According to HSE06, BaAuGa2Al (I-4m2) has a min. optical phonon freq. at Γ (imag. as negative) of 40.52 1/cm.

At the PBEsol level, NiRh₂YB (P4/mmm) ([100] axis strained uniaxially by +1%) shows a min. optical phonon freq. at Γ (imag. as negative) of 86.82 1/cm.

According to GFN1-xTB (tight binding), Al₃BP₃As (Pmm2) has a min. optical phonon freq. at Γ (imag. as negative) of 65.93 1/cm.

According to LDA, MoV (P4/nmm) has a min. optical phonon freq. at Γ (imag. as negative) of 155.1 1/cm.

According to HSE06, VSe (P6₃/mmc) (+2% strain along [0001], no Poisson relaxation) (remark: not the ground state) has a min. optical phonon freq. at Γ (imag. as negative) of 151.0 1/cm.

At the B3LYP level, NbAl₃O₇ (Cmcm) shows a min. optical phonon freq. at Γ (imag. as negative) of -184.5 1/cm.

According to PBEsol, HfScO (P4/nmm) has a min. optical phonon freq. at Γ (imag. as negative) of 108.6 1/cm, a phonon-limited basal-plane resistivity at 300 K of 53.42 μΩ-cm, a c-axis resistivity due to electron-phonon scattering at 300 K of 36.55 μΩ-cm, an electron-phonon coupling strength λ of 0.637 and a 300 K electron mean free path of 3.239 nm.

According to PET-MAD-S 1.6 (machine-learned potential), SnCaTe₂ (P4/mmm) has a min. optical phonon freq. at Γ (imag. as negative) of -34.73 1/cm.

According to rVV10, Au₄H₄SeS₃ (Cm) has a min. optical phonon freq. at Γ (imag. as negative) of 35.32 1/cm.

At the r2SCAN level, ZnSr₂O₂Br₂ (C2/m) (lattice parameters set to Sr₂ZnO₂I₂ values) shows a min. optical phonon freq. at Γ (imag. as negative) of 20.87 1/cm, a one-third of the trace of the high-frequency dielectric tensor of 3.259 and a long-wavelength refractive index n∞ averaged over polarisation directions of 1.805.

According to PBEsol, PtAg2Zn3 (P4/mmm) has a min. optical phonon freq. at Γ (imag. as negative) of 57.82 1/cm.

According to rVV10, Au₃SF₂ (Immm) ([100] axis strained uniaxially by +1.6%) has a min. optical phonon freq. at Γ (imag. as negative) of -105.7 1/cm.

At the HSE06 level, W₃Nb (Immm) (under 8 GPa) shows a min. optical phonon freq. at Γ (imag. as negative) of 165.0 1/cm.

At the r2SCAN level, Mo₆Ti (R3̄m) shows a min. optical phonon freq. at Γ (imag. as negative) of 176.5 1/cm.

According to r2SCAN, Pd₅Ti₃ (P4/mmm) (+3% equibiaxial strain in (001), other strain components zero) has a min. optical phonon freq. at Γ (imag. as negative) of 52.84 1/cm.

At the MACE-MPA-0 (machine-learned potential) level, Nb₄B₂SnTe (P6̄m2) shows a min. optical phonon freq. at Γ (imag. as negative) of 74.99 1/cm.